Calculated properties

hydroxylated α-cristobalite SiO2(101) with 4.9 single silanols per nm², reaction O-WCl4* + AlEt3 → O-WEtCl3* + AlEt2Cl (ligand swap with a co-reactant; following O-H* + WCl5 → O-WCl4* + HCl; the grafted W is bonded to one O and one OH of the surface), 1.63 nm² cell by transition-state theory on rev-vdW-DF2//r2SCAN+rVV10 (remark: not checked against measurements; a lower path may exist; the products lie above the transition state) -> base-10 logarithm of the rate constant (s⁻¹) at 100 °C, with the adsorbed state as the initial state 10.0, base-10 logarithm of the rate constant (s⁻¹) at 200 °C, with the adsorbed state as the initial state 10.4, base-10 logarithm of the rate constant (s⁻¹) at 300 °C, with the adsorbed state as the initial state 10.7, base-10 logarithm of the rate constant (s⁻¹) at 400 °C, with the adsorbed state as the initial state 10.9
NH2 adsorbate on RuSi(110) in the CsCl structure, terminated by both Ru and Si, carrying 14.4 preadsorbed Si per nm², 0.97 nm² cell by rev-vdW-DF2 (remark: the surface itself rearranges) -> net Bader charge of the adsorbate -0.75 e, ΔΦ_ads -0.35 eV, top harmonic vibrational frequency of the adsorbed species 3560 1/cm
monoclinic zirconia (P2_1/c, no. 14), pair made of fluorine incorporated on the oxygen sublattice and gallium incorporated on the zirconium sublattice, charge -1, spin 1/2, on the O site with 3 Zr at a mean 2.09 Å, about C1 symmetry, nucleus: F with 2 Zr at 2.09 to 2.21 Å, part of the defect, 2.43 Å from the atom with the most spin by PBEsol on HSE06 geometries (remark: this charge is never the stable one) -> site spin magnetisation (Voronoi-cell integration) 0.041 electrons
bilayer GeI2 (parallel, AbC BcA stacking), sites lettered from the bottom, anions in capitals by r2SCAN+rVV10 (remark: not checked against measurements) -> VBM energy at 0.24 of the way from Γ to K, with the vacuum level above the slab set to zero -5.964 eV, fraction of the VBM state localized on layer 1 from the bottom 50 %, fraction of the VBM state localized on layer 2 from the bottom 50 %, EC(Γ) − E_vac,top -3.641 eV, contribution of layer 1 from the bottom to the conduction band minimum 50 %, contribution of layer 2 from the bottom to the conduction band minimum 50 %
gallium nitride, pair made of aluminum incorporated on the gallium sublattice and lithium incorporated on the gallium sublattice, charge -1, spin 1/2, about C1 symmetry, nucleus: N with 4 Ga at 1.95 to 1.96 Å, 2.99 Å from the atom with the most spin, the lower in isotropic coupling's size of 2 such by r2SCAN on HSE06 geometries (remark: in a test radical the isotropic part was over 25% off the all-electron value) -> a_iso(¹⁴N) 4.57 MHz, ¹⁴N anisotropic hyperfine constant b (A∥ = a + 2b) 2.72 MHz
reaction Ru(dmbd)(CO)3* → Ru(CH3C(CH)C(CH2)CH3)(CO)3* + H* on Ru(10-15) precovered with 1.2 dmbd per nm², 1.69 nm² cell, dmbd: 2,3-dimethylbutadiene by optB88-vdW//rev-vdW-DF2 (remark: the same calculation in rev-vdW-DF2 missed its lab check on clean surfaces' barriers) -> transition-state energy relative to the gas-phase reactant -3.36 eV
reaction Ir(acac)(CO)2* + O* → Ir(CH3C(O)CC(CH3)O)(CO)2* + OH* on Ir(211) precovered with 7.7 O per nm², 1.82 nm² cell, acac: acetylacetonate by RPBE//rev-vdW-DF2 -> ΔETS relative to the clean surface (gas-phase reference for both) 2.63 eV
4H-silicon carbide, pair made of boron incorporated on the silicon sublattice and a carbon antisite on the silicon site, in its lowest form at each charge by DD-r2SCAN (remark: the pair may not be bound; not checked against measurements) -> charge-state -1 relaxation volume, Fermi level pinned to the valence band edge -15.6 Å³, relaxation volume ΔV_rel of the -1 charge state, Fermi energy at the conduction band edge -16.1 Å³, linear strain dependence of the formation energy under in-plane biaxial tension on (001), defect charge -1, Fermi level pinned at the valence band edge 458 meV/%, strain sensitivity of the defect formation energy under [100] uniaxial tensile stress, signed minimum over orientations (q = -1, Fermi level at VBM) 181 meV/%, maximum strain derivative of the defect formation energy over orientations, uniaxial tension along [100], charge state -1, Fermi level at the VBM 185 meV/%
bare (100)-oriented silicon surface with asymmetric dimers in a primitive (2×2) pattern, surface Si atom (bonded to 3 Si, and to Ti of the adsorbate; 0.4 Å below the adsorbate-free surface's top heavy atom) beside intact adsorbed TiI4, coverage 0.85 per nm² by r2SCAN+rVV10 (remark: at best metastable, as a reacted form is lower) -> shortest Si–Si bond 2.34 angstrom, length of the longest silicon–silicon bond 2.45 angstrom, r(Si_surf–Ti_ads) 2.54 angstrom
the reactant complex of the gas-phase ligand exchange Ru(C2H5)Cp(CO)2 + Al(CH3)3 → Ru(C2H5)(CH3)(CO)2 + Al(CH3)2Cp, singlet by ωB97X-D3(BJ) -> distance between the Al and C atoms that become bonded in the reaction 3.20 angstrom, Mayer bond order (MBO) of the Al–C bond created during the reaction 0.04
hexagonal lanthanum oxide (P-3m1, no. 164), chromium incorporated on the lanthanum sublattice, charge 0, spin 3/2, about Cs symmetry, nucleus: La with 7 O at 2.37 to 2.77 Å, 3.89 Å from the atom with the most spin, mean of 2 alike by r2SCAN on HSE06 geometries -> site spin magnetisation (Voronoi-cell integration) 0.006 electrons
a-InGaZnO (In:Ga:Zn = 3:1:2), O atom (bonded to 1 In and 2 Ga; 2.83 Å from the defect) at an O vacancy with one H 2.8 Å away (charge -1; as H on metal; the missing O was bonded to 2 In, 1 Ga and 1 Zn; the metals nearest to the vacant site are In at 1.5 Å, In at 2.1 Å, Zn at 2.2 Å, Ga at 2.2 Å and Ga at 3.4 Å) by r2SCAN (remark: such values missed their lab check; a learned potential made the glass; metals trap two of the electrons, and in HSE06 such forms are almost never as stable as charge +1) -> nuclear quadrupole coupling constant C_Q of ¹⁷O 4.06 MHz, quadrupole asymmetry parameter η 0.71